* La8P4Se2S (C2/m): DFT (PBEsol) average DOS within approximately ±0.4 eV of the Fermi level 0.588 states/eV per atom
* Rh3Li2NaTe6 (R-3, no. 148): DFT (PBEsol) elastic constant C44 23.94 GPa, ν (Hill average) 0.269, polycrystalline P-wave velocity 3.413 km/s, shear sound speed (polycrystalline) 1.919 km/s, elastic Debye temperature θD 224.8 K
* PtNiCo2Hf4 (Pmm2, no. 25): DFT (PBEsol) volume 16.1 A^3/atom
* Ir3GaB (R-3m): MACE-MPA-0 (machine-learned potential) volume 13.9 A^3/atom
* ZrIrPb (P-62m): r2SCAN meta-GGA formation enthalpy -0.49 eV/atom
* SnAlAuSe4 (C2, no. 5), I-4 order: DFT (PBEsol) E_onset (α = 10 μm⁻¹) 1.269 eV, spectral reflectance at 589 nm 28.93 %, 589 nm refractive index 3.226, imaginary refractive index (589 nm) 0.544, 193 nm refractive index 1.890, imaginary refractive index (193 nm) 1.981
* MoN (P63/mmc, no. 194), -1.5% biaxial strain in the (11-20) plane: HSE06 hybrid DFT average DOS within approximately ±0.2 eV of the Fermi level 0.274 states/eV per atom, E(ε) − E(0) 11.91 meV/atom, direction-averaged in-plane stress σip (positive for tension) -13.19 GPa
* AlAg3S4 (I-42m, no. 121), on the lattice of Cu3AlS4: r2SCAN meta-GGA average DOS within approximately ±0.2 eV of the Fermi level 0.578 states/eV per atom
* BiCr2Te6 (P-31m, no. 162), spins ferromagnetic: r2SCAN meta-GGA (remark: doubtful: it includes the strain energy of another functional's geometry) formation enthalpy -0.24 eV/atom
* Pb2Sn3HgTe6 (C2/m), -2.4% uniaxial strain along [010], other dimensions held: r2SCAN meta-GGA (remark: doubtful) E(ε) − E(0) 4.988 meV/atom
* Zn2Co3Ge (P-3m1, no. 164): r2SCAN meta-GGA computed band-gap energy 0.00 eV
* Au5In (P2/m): PET-OMat-S (machine-learned potential) (remark: doubtful) elastic Debye temperature θD 108.8 K